{"compound": "Si–O bond cleavage in Si(CH₃)₃-OSi(OH)₃ (silylated oxide or low-k film cluster model) by HF₂⁻ in aqueous solution", "system": "3 additional explicit water molecules, 1 M etchant, associative mechanism", "method": "ωB97M-V/SMD//B3LYP-D4", "remark": "this method missed its lab check; in ωB97M-V/SMD it lies below a neighboring minimum, so is no barrier from that side", "first transition-state Gibbs energy referenced to infinitely separated reactants (silicon–fluorine bond formation and 2 hydrogen transfers, 25 °C) [kJ/mol]": 81.4, "Gibbs energy of the Si–O cleavage/H-transfer transition state TS2 at 25 °C relative to the reactants at infinite separation [kJ/mol]": 70.9}